Calculated properties

We ran GGA-PBEsol on Ta3NbRu3Co [Amm2, orthorhombic] ([100], [001] shear strain component = +1.5%) (remark: doubtful: the average over energy may be far from the value at the Fermi level itself, and can even change the other way) and found that its density of states within about 0.2 eV of the Fermi level is 0.926 states/eV per atom.
We ran HSE on perovskite KUO3 and found that its net magnetic moment is 0.20 μB per atom.
We ran PET-OMat-S+D3(BJ) (machine-learned potential) on TeBr [C2/m, monoclinic] ([010], [100] shear strain component = +2.25%) and found that its energy relative to the unstrained cell is 0.886 meV/atom and its shear stress is 0.393 GPa.
We ran r²SCAN+D3(BJ) on niobium pentoxide [P-1, triclinic] and found that its computed band gap is 3.27 eV. Experimentally, Nb2O5 (U3O8 type) has a band gap of 3.3 eV.
We ran GGA-PBEsol on PtPd2NiGe4 [Pm, monoclinic] (+4.5% [001] uniaxial strain) and found that its volume is 15.5 Å³ per atom.
We ran GGA-PBEsol on defect chalcopyrite mercury gallium selenide and found that its volume is 25.5 Å³ per atom.
When Ti4CuAl [P4/mmm, tetragonal] is calculated with MACE-MPA-0 (machine-learned potential) (remark: without LO-TO splitting), the highest zone-center phonon frequency is 272 cm⁻¹.
We ran r²SCAN on TiTaNiSi5 [P4/mmm, tetragonal] and found that its density of states within about 0.2 eV of the Fermi level is 0.580 states/eV per atom.
When Ru3Co2Al5 [R-3m, rhombohedral] (pressure: 3 GPa) is calculated with r²SCAN, the change in volume is -1.372 %.
When silver niobate [C2/m, monoclinic] is calculated with r²SCAN, the mean distance from the Nb site to its 6 nearest neighbours is 2.031 Å.
When C6H2B2Br2Se4 [P-1] (on the lattice of C6H2B2Cl2Se4) is calculated with HSE06+D3(BJ), the computed smallest direct gap is 3.868 eV.
When MgK2SnS4 [P-42m, tetragonal] is calculated with LDA (remark: doubtful: it includes the strain energy of another functional's geometry), the formation energy is -1.03 eV per atom.